Compound  Space group  Functional  Formation energy [eV per atom]
tetragonal Cs₃Mg₂H₇  I4/mmm  DFT-r2SCAN  -0.3
orthorhombic SrCa₇Mn₆Ti₂O₂₄  Amm2  r2SCAN+U  -2.8
Mg2Ag7InSb2  Cmmm  DFT-r2SCAN  -0.1
monoclinic C₁₀H₆ClNO₂  P2₁/c  r2SCAN+rVV10  -0.1
Li3Cr2(PO4)2F2  P-1  r2SCAN+U  -2.6
tetragonal NbFe₄P₂  P4₂/mnm  DFT-r2SCAN  -0.4
tetragonal Ti₂Ir₃In  P4/mmm  DFT-r2SCAN  -0.8
orthorhombic V₂O₃F  Cmcm  r2SCAN+U  -2.7
Y3Ir2Si3  Cmcm  DFT-r2SCAN  -1.1
ScAgAl  P-6m2  DFT-r2SCAN  -0.4
monoclinic KLiSrCl₄  P2₁/m  r2SCAN+rVV10  -2.5
La6MgCu  I4/mmm  DFT-r2SCAN  0.0
cubic YMgZn₄  F-43m  DFT-r2SCAN  -0.3
orthorhombic WFe₄Ge  Imma  DFT-r2SCAN  0.0
orthorhombic Tm₂YbS₄  Pnma  DFT-r2SCAN  -2.4
Ca2CdUS6  R3  r2SCAN+rVV10  -1.6
LaTaRh2Sb2  Pmn21  DFT-r2SCAN  -0.9
SrRhGa  P4/nmm  DFT-r2SCAN  -0.7
monoclinic Na₃CeU₂N₆  C2/m  DFT-r2SCAN  -1.2
cubic Ca₃Rh₄Sn₄  I-43m  DFT-r2SCAN  -0.7
orthorhombic LiCrZrS₄  Imma  DFT-r2SCAN  -1.5
HfZrCoCu  F-43m  DFT-r2SCAN  -0.2
orthorhombic MnNiGe  Pnma  DFT-r2SCAN  -0.3
Y2Sc4C3S3  C2/c  DFT-r2SCAN  -1.5